DFT results

## Hf(OiPr)4 adsorbed on amorphous SiO2 with 4.1 Si-CH3 per nm², coverage 0.34 per nm², reacted: split into HfC9H21O3 (on O) and C3H7O (on Si), 1 Hf-O bond opened
r2SCAN+rVV10 results
remark: not checked against measurements; one small patch, and a learned potential made the glass; counts from the monomer, though the vapour can be largely dimers; other products may be lower
energy of reactive adsorption from the gas phase, negative for exothermic adsorption: -1.53 eV

## adsorbed SF6 on unpassivated Si(100) with a p(2×2) buckled-dimer reconstruction, coverage 0.85 per nm², reacted: split into SF3 (on Si) and 3 × F (on Si), 3 S-F bonds opened
r2SCAN+rVV10 results
remark: this method missed its lab check; other products may be lower
energy of reactive adsorption from the gas phase, negative for exothermic adsorption: -8.92 eV

## SiBr4 adsorption complex on OH-covered amorphous HfO2, with 6.7 OH groups/nm², coverage 0.84 per nm², reacted: split into SiBr3 (on O) and Br (on Hf), 1 Br-Si bond opened
HSE06-D3//r2SCAN+rVV10 results
remark: not checked against measurements; one small patch, and a learned potential made the glass; other products may be lower
energy of reactive adsorption from the gas phase, negative for exothermic adsorption: -2.56 eV